crystal & system & theory & remark & result \\
\hline
O vacancy in the near-interface region of amorphous Al$_2$O$_3$ on a single WSe$_2$ layer & d = 2.1 Å from interface 1 into a-Al$_2$O$_3$, local coordination 3 × Al & HSE06+D3(BJ) & one site in one model; a metastable level; this method missed its lab check & transition level above valence band of monolayer WSe2 (+1/0) 1.26 eV; transition level below conduction band of monolayer WSe2 (+1/0) 0.49 eV; transition level above valence band of amorphous Al2O3 (+1/0) 3.64 eV; transition level below conduction band of amorphous Al2O3 (+1/0) 1.79 eV \\
V_W in the near-interface region of amorphous HfO$_2$ on a WSe$_2$ monolayer & interface 1, 3.2 Å into the single-layer WSe$_2$, bonded to 6 Se & r²SCAN+rVV10 & one site in one model; a metastable level in HSE06; the carrier is trapped on other atoms nearby; not converged with the cell's size; a broken-symmetry spin state; the same calculation in HSE06 missed its lab check & transition level above valence band of monolayer WSe2 (-3/-4) 0.72 eV \\